Simulation summary

CaMg2Ti2O7 [Cmc2_1], T/K = 300 by DFT-r2SCAN -> median heat-carrier MFP 22 nm, thermal-conductivity-weighted median phonon group velocity 4.2 km/s, median lifetime of heat-carrying phonons 4.4 ps
TiV2O4 [Fd-3m], T/K = 600 by r2SCAN+U -> median heat-carrier MFP 34 nm, thermal-conductivity-weighted median phonon group velocity 3.6 km/s, median lifetime of heat-carrying phonons 8.7 ps
La3Al5O12 [Ia-3d], at 600 K by DFT-r2SCAN -> median heat-carrier MFP 75 nm, thermal-conductivity-weighted median phonon group velocity 3.8 km/s, median lifetime of heat-carrying phonons 14 ps
NbNiIn [F-43m], at 600 K by DFT-r2SCAN -> median heat-carrier MFP 26 nm, thermal-conductivity-weighted median phonon group velocity 2.9 km/s, median lifetime of heat-carrying phonons 6.5 ps
cadmium(II) iodide (CdI2) [R-3m], T/K = 300 by r2SCAN+rVV10 -> median heat-carrier MFP 11 nm, thermal-conductivity-weighted median phonon group velocity 1.3 km/s, median lifetime of heat-carrying phonons 5.9 ps
Ca2RuSbO6 [P2_1/c], T/K = 300 by DFT-r2SCAN -> median heat-carrier MFP 34 nm, thermal-conductivity-weighted median phonon group velocity 3.5 km/s, median lifetime of heat-carrying phonons 8.2 ps
HgCd2Te2Se [Cmc2_1], T/K = 300 by r2SCAN+rVV10 -> median heat-carrier MFP 25 nm, thermal-conductivity-weighted median phonon group velocity 1.3 km/s, median lifetime of heat-carrying phonons 18 ps
Ca6PdO8 [Fm-3m], T/K = 600 by DFT-r2SCAN -> median heat-carrier MFP 26 nm, thermal-conductivity-weighted median phonon group velocity 3.9 km/s, median lifetime of heat-carrying phonons 6.7 ps